r²SCAN predicts that Li6Zn9N8 in Imm2 has an E_form of -0.28 eV atom⁻¹. r²SCAN+rVV10 predicts that rhombohedral ReCuAgCl6 in R3 has a volumetric mass density of 4.80 g/cm3, an energy above the convex hull of competing phases of 29 meV/atom and a cohesive energy (E_coh) of 3.37 eV atom⁻¹. the study of a defect (r²SCAN, against HSE06's band edges, with one trapped carrier's self-interaction removed) gives an As atom occupying a Se lattice site in monoclinic MgDyNaSe3 in P2_1/c a defect formation energy (DFE) with E_F at the center of the band gap, under defect-favoring growth conditions of 0.35 eV. r²SCAN gives Au5Ir3Te6 in Cmcm an atomic volume of 23.6 A^3/atom. r²SCAN+D4 gives the (0001) surface of BiGeSe2I in P63mc a surface formation energy of 0.10 J m-2. r²SCAN+rVV10 gives hexagonal Bi3Ca5 in P6_3/mcm a max. atomic moment of 0.07 Bohr magnetons, a J_s of 0.04 T and an absolute value of the spin polarization at E_F of 19 %. r²SCAN gives TiO2 in I4/mmm a volumetric mass density of 3.73 g/cm3, an energy above the convex hull of competing phases of 44 meV/atom and a cohesive energy (E_coh) of 6.74 eV atom⁻¹. In experiments on TiO2 (phase not stated), the cohesive energy is 6.47 eV per atom. In experiments on TiO2 (rutile, P42/mnm), the density is 4.25 g/cm³. a learned potential, on a structure that the potential relaxed and DFT didn't predicts that KMg35B72 in P6/mmm has a volume after relaxation with a machine-learning interatomic potential instead of DFT of 9.61 A^3/atom, a formation energy from a machine-learning potential on its own relaxed structure without DFT relaxation of -0.124 eV atom⁻¹ and an energy relative to competing phases from a machine-learning potential, on a geometry optimized with the potential but not with DFT of 40 meV/atom. r²SCAN gives monoclinic HfAlF7 in P2_1/c a volumetric mass density of 5.45 g/cm3, an energy above the convex hull of competing phases of 6 meV/atom and a cohesive energy (E_coh) of 5.77 eV atom⁻¹. r²SCAN gives a neutral vacant Ag site in cubic AgLiSe in F-43m a change in net spin moment caused by a single vacancy of 0.00 Bohr magnetons. HSE06 predicts that monoclinic V3Ca5LiO9 in C2/m has a volumetric mass density of 3.92 g/cm3 and an energy above the convex hull of competing phases of 65 meV/atom. r²SCAN predicts that CsMgBi in P63/mmc has an E_form of -0.51 eV atom⁻¹. r²SCAN predicts that a neutral vacant Al site in rhombohedral Al3YC3 in R3m (Al-rich conditions) has a defect formation energy of 5.14 eV. PBEsol predicts that orthorhombic PdGe2 in Cmce has a bulk modulus B of 120 GPa. r²SCAN gives orthorhombic W2TlO6 in Cmmm a calculated E_gap of 0.00 eV. r²SCAN predicts that LiMgHf2B5 in P-3m1 has an average surface energy of the equilibrium crystal shape of 0.81 J m-2, a proportion of the equilibrium particle surface occupied by the dominant facet type of 77 %, a flatness of the equilibrium crystal habit of 7.29, an elongation of the Wulff shape of 1, an equilibrium morphology sphericity of 0.52 and a 5 nm particle formation energy of -0.619 eV atom⁻¹. HSE06 gives trigonal IrHg3Br9 in P-3 a calculated lowest direct bandgap of 2.74 eV and a calculated band gap with SOC of 2.51 eV. an optimally tuned hybrid (PBE-based, with a spin-orbit correction) gives tetragonal Sr10Sb2Te7 in I-4m2 a calculated difference between the minimum direct gap and the fundamental gap with the optimally tuned hybrid functional of 0.00 eV. r²SCAN gives cubic ZnNi3 in Pm-3m an atomic volume of 11.0 A^3/atom. r²SCAN predicts that triclinic Nb6Sc5CoO24 in P-1 has an E_form of -3.15 eV atom⁻¹. r²SCAN predicts that rhombohedral Co5Fe3V3Ta5Li3Si8 in R3m has a volumetric mass density of 8.35 g/cm3, an energy above the convex hull of competing phases of 105 meV/atom and a cohesive energy (E_coh) of 5.38 eV atom⁻¹. HSE06, as a correction to r²SCAN+rVV10 gives a (100)-oriented surface of orthorhombic Ge2SiO6 in Pnma (against: GaAs) (remark: about 0.5 eV less on a face of like energy) an IP (HSE06) of 9.79 eV and a depth of the HSE06 conduction band minimum below the vacuum level of 4.36 eV. r²SCAN+rVV10 predicts that Sb3AsS6 in Pmc21 has a volumetric mass density of 4.38 g/cm3, an energy above the convex hull of competing phases of 20 meV/atom and a cohesive energy (E_coh) of 3.25 eV atom⁻¹. r²SCAN gives rhombohedral Ga2BeO4 in R-3 an atomic volume of 11.1 A^3/atom.